Within DD-PBE0 on HSE06 geometries, Tc on Hf's site in monoclinic HfO2 in P21/c (charge -1, spin 1, about C1 symmetry, nucleus: Tc with 6 O at 2.00 to 2.23 Å, part of the defect and with the most spin) (remark: transition-metal guests' couplings missed their lab check; the orbital term is left out, and may be large) is found to have an a_iso for technetium-99 of -356 MHz and a technetium-99 anisotropic hyperfine coupling b (A∥ = a + 2b) of 76.7 MHz.

The band of the bend of OH bonded to Si (mixed with the bend of CH bonded to two C and Hf; one mode per cell) at the reacting site after the step O-Hf(C5H5)2Cl* + H2O → O-Hf(C5H5)2(OH)* + HCl (earlier: HfCp2Cl2 binds at O-H and loses Cl as HCl) on Q³ α-cristobalite SiO2(101) surface (4.9 SiOH nm⁻²) (A_cell = 1.6 nm²) was studied in r2SCAN+rVV10 (remark: such values missed their lab check in r2SCAN+rVV10; the product may have lower forms), where its ω_harm equals 1113 cm-1.